crystal  system  theory  remark  result
non-crystalline In–Ga–Zn oxide with [In]:[Ga]:[Zn] = 5:1:6  Zn atom (neighbours O at 1.91, 1.91 and 2.05 Å; nearest metal Zn at 2.87 Å; 1.92 Å from the defect) with the most spin in its sphere at an O vacancy (charge +1; the missing O was bonded to 1 In and 2 Zn; nearest metals Zn at 1.9 Å, Zn at 1.9 Å, In at 2.3 Å, Zn at 2.8 Å and Zn at 3.1 Å)  r²SCAN  a learned potential made the glass; it may ionize in a larger cell; this form is never the stable one in HSE06  l = 0 component of the spin population in the atom's PAW augmentation sphere 0.034 electrons; p-projected spin density integrated over the atomic PAW sphere 0.039 electrons; atomic d spin population ρ<sub>d</sub> within the PAW radius 0.012 electrons
amorphous InGaZnO<sub>4</sub> cooled from the melt at 3 K/ps  O atom (neighbours Zn at 1.93 Å (which has 4 O), Zn at 1.95 Å (4 O), In at 2.09 Å (4 O); 2.31 Å from the defect) at an O vacancy (charge +1; the missing O was bonded to 1 In, 1 Ga and 2 Zn; nearest metals Zn at 1.9 Å, Ga at 2.0 Å, In at 2.5 Å, Zn at 2.9 Å and Ga at 3.7 Å)  r²SCAN  a learned potential made the glass; this form is never the stable one in HSE06  l = 0 component of the spin population in the atom's PAW augmentation sphere 0.004 electrons; p-projected spin density integrated over the atomic PAW sphere 0.057 electrons
amorphous In-Ga-O with In:Ga = 1:2  In atom (neighbours O at 2.09, 2.09 and 2.28 Å; nearest metal Ga at 3.04 Å; 2.22 Å from the defect) with the most spin in its sphere at an O vacancy holding one H (charge 0; as H on metal; the missing O was bonded to 2 In and 1 Ga; nearest metals Ga at 1.8 Å, In at 2.2 Å, In at 2.3 Å, Ga at 3.0 Å and Ga at 3.4 Å)  r²SCAN  a learned potential made the glass; this form is never the stable one in HSE06  l = 0 component of the spin population in the atom's PAW augmentation sphere 0.236 electrons; p-projected spin density integrated over the atomic PAW sphere 0.098 electrons; atomic d spin population ρ<sub>d</sub> within the PAW radius -0.002 electrons
amorphous In-Ga-Zn oxide (In:Ga:Zn = 3:2:1)  Zn atom (neighbours O at 1.93, 1.99, 2.01 and 2.12 Å; H at 1.68 Å; nearest metal In at 3.06 Å; 1.68 Å from the defect) at interstitial H (charge 0; as H on metal; nearest metals Zn at 1.7 Å, Ga at 2.5 Å, In at 2.8 Å, Ga at 2.9 Å and In at 2.9 Å)  r²SCAN  a learned potential made the glass; this form is never the stable one in HSE06  l = 0 component of the spin population in the atom's PAW augmentation sphere -0.014 electrons; p-projected spin density integrated over the atomic PAW sphere 0.000 electrons; atomic d spin population ρ<sub>d</sub> within the PAW radius 0.107 electrons
non-crystalline In–Ga–Zn oxide with [In]:[Ga]:[Zn] = 1:3:6  In atom (neighbours O at 2.06, 2.07, 2.10, 2.13 and 2.24 Å; nearest metal Zn at 3.20 Å; 5.04 Å from the defect) at an O vacancy (charge +1; the missing O was bonded to 2 Ga and 1 Zn; nearest metals Ga at 1.7 Å, Zn at 2.6 Å, Zn at 3.1 Å, Ga at 3.2 Å and Zn at 3.5 Å)  r²SCAN  a learned potential made the glass; this form is never the stable one in HSE06  l = 0 component of the spin population in the atom's PAW augmentation sphere 0.009 electrons; p-projected spin density integrated over the atomic PAW sphere 0.004 electrons; atomic d spin population ρ<sub>d</sub> within the PAW radius 0.001 electrons
amorphous In-Ga-Zn oxide (In:Ga:Zn = 1:2:1)  Ga atom (neighbours O at 1.87, 1.90, 1.91, 2.01 and 2.02 Å; nearest metal Ga at 2.87 Å; 5.08 Å from the defect) at an O vacancy (charge +1; the missing O was bonded to 1 In, 2 Ga and 1 Zn; nearest metals Ga at 1.8 Å, Zn at 2.3 Å, Ga at 2.4 Å, In at 2.5 Å and Ga at 3.6 Å)  LAK on r²SCAN geometries  a learned potential made the glass; this form is never the stable one in HSE06  l = 0 component of the spin population in the atom's PAW augmentation sphere 0.003 electrons; p-projected spin density integrated over the atomic PAW sphere 0.002 electrons; atomic d spin population ρ<sub>d</sub> within the PAW radius 0.001 electrons
amorphous Ga2O3  Ga atom (neighbours O at 1.85, 1.88, 1.92, 1.92 and 2.09 Å; nearest metal Ga at 2.88 Å; 4.54 Å from the defect) at an O vacancy (charge +1; the missing O was bonded to 2 Ga; nearest metals Ga at 1.7 Å, Ga at 1.9 Å, Ga at 3.0 Å, Ga at 3.5 Å and Ga at 3.6 Å)  LAK on r²SCAN geometries  a learned potential made the glass; this form is never the stable one in HSE06  l = 0 component of the spin population in the atom's PAW augmentation sphere 0.001 electrons; p-projected spin density integrated over the atomic PAW sphere 0.000 electrons; atomic d spin population ρ<sub>d</sub> within the PAW radius 0.001 electrons
non-crystalline In–Ga–Zn oxide with [In]:[Ga]:[Zn] = 5:1:3  O atom (neighbours Zn at 1.91 Å (which has 4 O), In at 2.06 Å (3 O), In at 2.16 Å (6 O), Zn at 2.21 Å (5 O); 3.43 Å from the defect) at an O vacancy holding one H (charge 0; as H on metal; the missing O was bonded to 2 In, 1 Ga and 1 Zn; nearest metals Ga at 2.0 Å, In at 2.1 Å, In at 2.2 Å, Zn at 2.4 Å and In at 3.4 Å)  HSE06 on r²SCAN geometries  a learned potential made the glass; this form is never the stable one in HSE06  l = 0 component of the spin population in the atom's PAW augmentation sphere 0.003 electrons; p-projected spin density integrated over the atomic PAW sphere 0.049 electrons